Simulation summary

At the r²SCAN with hybrid band edges level, an amorphous Tb2Ti2O7/GaN gate stack (remark: a learned potential made the glass; this method failed a lab check: barrier for electrons; 4f levels left out) shows an electron barrier of 0.938 eV.

At the r²SCAN+rVV10 level, Pt(111) with a PtCoO2(0001) overlayer shows a work of separation of 5.24 J/m², a shortest distance across of 2.78 Å and a contact potential of -0.46 eV.